DFT results

PBE+D3(BJ) predicts that the (0001) surface of β-Si3N4 in P63/m (5.8 Å film) has an ionization energy of 6.0 eV.
DFT-PBEsol predicts that a (100) surface slab of LaZnSbO (about 8 Å thick (on the ordered crystal's own axes)) has an ionization energy of 3.0 eV.
PBE+D3 predicts that a sheet of InS has an ionization energy of 5.7 eV.
DFT-HSE06 gives the (110) surface of 3C-SiC in F-43m (9.2 Å film, hydrogen-capped) an ionization energy of 5.7 eV.
HSE06@PBE gives the neutral Se vacancy (V<sub>Se</sub>) in a sheet of WSSe (under -1% of biaxial strain in its plane, 36-atom cell) (remark: doubtful) an ionization energy of 5.4 eV.
HSE03 gives the (100) surface plane of In<sub>3</sub>P<sub>2</sub>As in I-4m2 (6.4 Å film) an ionization energy of 5.4 eV.
PBE0@PBE gives the (100) surface of matlockite-type SrFBr in P4/nmm (6.3 Å film) an ionization energy of 6.7 eV.
DFT-PBEsol predicts that the (10-10) surface plane of InAlO<sub>3</sub> in P6<sub>3</sub>/mmc (8.5 Å film) has an ionization energy of 5.8 eV.
HSE06@PBE gives the (10-10) surface plane of wurtzite CdSe (11.2 Å film) an ionization energy of 6.2 eV. Experimentally, CdSe (P63mc) has an ionisation energy of 6.65 eV.
DFT-PBE predicts that the (11-20) surface plane of hexagonal CdTe (11.7 Å film) has an ionization energy of 5.4 eV. As measured, CdTe (phase not stated) has an ionisation energy of 5.78 eV (photothreshold).
r2SCAN+D3(BJ) predicts that a sheet of HfSeTe in P3m1 (2 layers) has an ionization energy of 4.9 eV.
DFT-PBEsol predicts that the neutral Se vacancy (V<sub>Se</sub>) in a sheet of GaSe (36-atom cell) has an ionization energy of 5.5 eV.
r2SCAN+D4 gives the (010) surface of Cd3ZnO4 in C2/m (4.9 Å film) an ionization energy of 4.9 eV.
DFT-PBEsol gives the (10-10) surface of ScIn2Al3N6 in P31m (14.8 Å film) an ionization energy of 5.4 eV.
DFT-r2SCAN predicts that the (110) surface of SnGeSe2 in Cmc21 (8.3 Å film) has an ionization energy of 4.8 eV.
revTPSS gives a (110) surface slab of AlAs (about 14 Å thick, with N for the outermost As) an ionization energy of 4.6 eV.
HSE03 gives the (010) surface plane of SnGeTe<sub>2</sub> in Cm (4.3 Å film) an ionization energy of 4.6 eV.
DFT-PBE gives a 2D sheet of rhombohedral CdHfCl₆ in R3 (2 layers) (remark: doubtful: the reference from which the result counts may be unsound) an ionization energy of 8.0 eV.
DFT (LDA) gives the (110) surface plane of B3 MgTe (16.1 Å film) an ionization energy of 6.0 eV.
HSE06@PBE predicts that the (11-20) surface plane of CdZnSe<sub>2</sub> in P3m1 (4.1 Å film) has an ionization energy of 6.6 eV.
DFT-r2SCAN gives the (0001) surface plane of α-quartz GeO<sub>2</sub> (7.5 Å film) an ionization energy of 8.6 eV.
RPBE gives the (001) surface plane of tetragonal gamma-LiAlO<sub>2</sub> (4.7 Å film) an ionization energy of 6.0 eV.
DFT (LDA) predicts that the (110) surface plane of In<sub>4</sub>Se<sub>3</sub> in Pnnm (9.3 Å film) has an ionization energy of 4.8 eV.
DFT-PBEsol gives the (11-20) surface plane of EuZn<sub>2</sub>PAs in P3m1 (4.1 Å film) an ionization energy of 3.4 eV.